Simulation summary

Formula & Space group & System & Theory & Electron effective mass [m_e] & observed \\
\hline
silica & Ima2, #46 & +2.25% (100) biaxial strain & GGA-PBEsol & 0.61 & SiO2 (amorphous): electron mass = 0.5 m_e (film, tunnelling effective mass, thermally grown thin oxide, Fowler-Nordheim tunnelling) \\
lithium tetrafluoroborate & Cmcm, #63 & - & GGA-PBEsol & 0.71 & - \\
K3Cl2I & P-6m2 & - & GGA-PBE & 0.42 & - \\
CuRb5Se3 & P-62m, #189 & +1% (11-20) biaxial strain & r²SCAN & 0.29 & - \\